DFT results

SrHOI (space group Pnma, No. 62), (010)-oriented surface, 6.3-Å-thick slab
functional: PBEsol+D3(BJ)
remark: doubtful: it includes the strain energy of another functional's geometry
surface energy σ: 0.76 J/m^2

FrK2As (space group Fm-3m, No. 225), (110)-oriented surface, 11.7-Å-thick slab
functional: r²SCAN
computed minimum direct band gap: 0.307 eV

zinc-blende HgS, substitutional silicon on the mercury site, 1 out of 27
functional: GGA-PBEsol
remark: doubtful
substitution energy E_sub: -0.05 eV

YScNb2O8 (space group I-4)
functional: SevenNet-l3i5 (machine-learned potential)
atomic volume: 12.1 Å3/atom

CsRbCa2As2 (space group P4mm)
functional: HSE
lattice parameter along the a axis: 5.177 Å
length of lattice vector c: 8.147 Å
volumetric mass density: 3.409 g/cm3
mean NN distance: 3.200 Å
Cs–neighbour distance averaged over the 14 closest atoms: 4.066 Å

MnAu2Ag (space group I-4m2, No. 119)
functional: r²SCAN
formation energy from the elements: -0.19 eV per atom

Be8Se5O3 (space group Cm, No. 8)
functional: TASK
electron band mass: 0.43 m_0

Hf2Ti4In2C (space group I4/mmm, No. 139)
functional: PET-OMAD-S (machine-learned potential)
remark: doubtful: it relaxed to a cell whose proportions differ from the given one's by over 8%
bulk modulus B0: 120 GPa